Computed values

DFT-r2SCAN gives ordered W<sub>0.75</sub>Mo<sub>0.25</sub>O<sub>3</sub> (Pmm2, orthorhombic) ((010) in-plane biaxial strain of +1%, no out-of-plane cell relaxation) a mean distance to the nearest neighbour of 1.824 Å, a shortest distance from Mo to its first shell of neighbours of 1.707 Å and a longest distance from Mo to its first shell of neighbours of 1.904 Å.

DFT-PBEsol predicts that Ti5FeZn4 (P4/mmm) (on the lattice of Zr5FeZn4) has a mean distance to the nearest neighbour of 2.809 Å and a mean distance from the Ti site to its first shell of neighbours of 2.917 Å.

DFT-r2SCAN gives CaSc<sub>2</sub>O<sub>4</sub> (Pnma, orthorhombic) (applied [100]–[010] shear of +1.8%) a mean distance to the nearest neighbour of 2.140 Å, a shortest distance from Sc to its first shell of neighbours of 2.061 Å and a longest distance from Sc to its first shell of neighbours of 2.184 Å.

DFT-HSE06 gives Hg3Be2Se4Te (Imm2) (on the lattice of Cd3Be2Se4Te) a mean distance to the nearest neighbour of 2.406 Å and a mean distance from the Hg site to its 4 nearest neighbours of 2.697 Å.

DFT-PBEsol predicts that Ce<sub>2</sub>Pt<sub>4</sub>ZnAl<sub>3</sub> (P-4m2, tetragonal) (lattice fixed to that of Ce<sub>2</sub>Pt<sub>4</sub>ZnSn<sub>3</sub>) has a mean distance to the nearest neighbour of 2.742 Å and a mean distance from the Al site to its first shell of neighbours of 2.594 Å.

DFT-PBEsol gives Ca2Au4AgSn3 (P-4m2) (on the lattice of Sr2Au4AgSn3) a mean distance to the nearest neighbour of 2.851 Å and a mean distance from the Ca site to its 16 nearest neighbours of 3.581 Å.

DFT-r2SCAN gives SrRuAl<sub>2</sub> (Cmcm, orthorhombic) (lattice fixed to that of SrNiAl<sub>2</sub>) a mean distance to the nearest neighbour of 2.637 Å and a mean distance from the Ru site to its 6 nearest neighbours of 2.509 Å.

DFT-r2SCAN gives Y<sub>2</sub>Ag<sub>5</sub>Si<sub>2</sub> (P4/mmm, tetragonal) (lattice fixed to that of Y<sub>2</sub>Pd<sub>5</sub>Si<sub>2</sub>) a mean distance to the nearest neighbour of 2.579 Å and a mean distance from the Ag site to its first shell of neighbours of 2.733 Å.